DFT (LDA) run on ZrSnS2Se2 (P3m1), +2% uniaxial strain along [1-100] finished: ΔE vs. the undeformed cell = 3.368 meV/atom, uniaxial stress σ (positive in tension) = 2.359 GPa
DFT-r2SCAN run on Si2 Ta1 (I4/mmm) finished: density of electronic states g(E) within roughly 0.2 eV on either side of the Fermi level = 0.262 states/eV per atom, mean Fermi velocity ⟨v_F⟩ = 8.145 10⁵ m/s